At the r2SCAN+rVV10 level, Fm-3m CaF2(111) on P-3m1 Pr2O3(0001) shows a work of separation of 1.55 J/m2, a minimum atom–atom distance between film and substrate of 2.41 Å and an interface dipole potential step ΔV of 0.399 eV.
At the r2SCAN meta-GGA level, HfO2 covered by Be3Ir (remark: a learned potential made the glass) shows a metal work function after separation from the dielectric of 3.94 eV and an unrelaxed interfacial separation energy per unit area of 3.76 J/m2.
According to r2SCAN+rVV10, a MgF2(110)/KrF2(101) junction has a work of separation of 0.405 J/m2, a minimum atom–atom distance between film and substrate of 2.06 Å and an interface dipole potential step ΔV of 1.50 eV.
According to r2SCAN+rVV10 with HSE06 band edges, a film of NaBr(100) on Ba3P4(110) has a band offset VBM(NaBr) − VBM(Ba3P4) of -3.09 eV and a band offset CBM(NaBr) − CBM(Ba3P4) of 1.18 eV.